{"formula": "Lu8Si5C", "sg": "I-4", "xc": "HSE06", "calculated bandgap [eV]": 0.00}
{"formula": "CuNi", "sg": "P6̄m2", "xc": "HSE03", "calculated bandgap [eV]": 0.00}
{"formula": "AlGaLu₆N₂", "sg": "Fm3̄m", "xc": "optB88-vdW", "calculated bandgap [eV]": 0.00}
{"formula": "GaNi₂Ti₃", "sg": "P4/mmm", "case": "with the lattice vectors of Sc₃Ni₂Ga", "xc": "PBEsol", "calculated bandgap [eV]": 0.00}
{"formula": "Pb4CdSnSe6", "sg": "P-3m1", "xc": "LAK", "calculated bandgap [eV]": 0.81}
{"formula": "TiMo2Ir", "sg": "F-43m", "case": "on the lattice of TiMo2Al", "xc": "vdW-DF-cx", "calculated bandgap [eV]": 0.00}
{"formula": "GeIBr", "sg": "C2/m", "xc": "HSE06", "calculated bandgap [eV]": 2.72}
{"formula": "Li₂Rb₂SeTe", "sg": "Imma", "case": "uniaxial strain ∥ [001]: +1%", "xc": "HSE06", "calculated bandgap [eV]": 3.03}